Computed values

We ran r2SCAN+D3(BJ)-ATM on monoclinic Na2LiRh3O6 in C2/m, #12 and found that its calculated E_g^dir is 1.875 eV.
We ran LDA on a sheet of BiSbSeTe2 in R3m (2 layers) and found that its calculated E_g^dir is 0.469 eV.
We ran HSE06@PBE on hexagonal ZrSiC2(10-10) in P63mc, #186 (8.6 Å thick film) and found that its calculated E_g^dir is 1.002 eV.
When the (10-10) surface of Zn3SSe2 in P63mc (6.9 Å film) is calculated with HSEsol, the calculated E_g^dir is 2.861 eV.
We ran PBEsol on rock-salt ZnO(001) (6.4 Å thick film) and found that its calculated E_g^dir is 2.296 eV. When bulk ZnO (hexagonal, P63mc) is measured, the band gap is 3.3 eV.
When trigonal AlBNP(11-20) in P3m1, #156 (9.5 Å thick film) is calculated with HSE06@PBE, the calculated E_g^dir is 2.408 eV.
We ran PBE on orthorhombic SnGeSe2(110) in Cmc21, #36 (4.2 Å thick film) and found that its calculated E_g^dir is 1.282 eV.
We ran HSE06@PBE on a sheet of monoclinic MoSTe in Cm, #8 (1 layer thick) and found that its calculated E_g^dir is 1.770 eV.